DFT results

crystal & functional & remark & adsorption energy from the free atom (negative if bound) [eV] \\
\hline
isolated Re adatom on Cu(110) & r2SCAN+rVV10 & this method missed its lab check on metal adatoms; the adatom is metastable, as it's lower once it enters or rearranges the surface; functionals disagree on its spin & -4.025 \\
a single Mg adatom on W(211) & r2SCAN+rVV10 & this method missed its lab check on metal adatoms; the program warned about an electronic state; the slab's magnetism may be an artefact & -2.863 \\
a single Pt adatom on Co(0001) under 3% of biaxial tension & r2SCAN+rVV10 & this method missed its lab check on metal adatoms & -5.483 \\
a single Ta adatom on Ru(0001) under 3% of biaxial tension & RPBE & the same calculation in r2SCAN+rVV10 missed its lab check on metal adatoms & -7.388 \\
Zn_1 on clean TaC(100) & r2SCAN+rVV10 & this method missed its lab check on metal adatoms & -0.673 \\
a single H adatom on Rh(100) & PBEsol & not checked against measurements & -3.025 \\
a single Sb adatom on monolayer 1T-PtSe2 & r2SCAN+rVV10 & not checked against measurements & -1.068 \\
lone Ni atom adsorbed on Mo(110) with both in-plane lattice constants expanded by 3% & RPBE & the same calculation in r2SCAN+rVV10 missed its lab check on metal adatoms & -4.109 \\